{"compound": "ReSiTi", "space_group": "P-62m", "method": "DFT (r2SCAN)", "theoretical density [g/cc]": 10.18, "ΔE vs. competing phases [meV atom⁻¹]": -221, "atomisation energy per atom [eV/atom]": 6.37, "total density of states (TDOS) at EF [per eV per atom]": 0.21}
{"compound": "Cu2HgSSiTe3", "space_group": "Cm", "method": "r2SCAN+rVV10", "theoretical density [g/cc]": 6.33, "ΔE vs. competing phases [meV atom⁻¹]": 46, "atomisation energy per atom [eV/atom]": 3.23}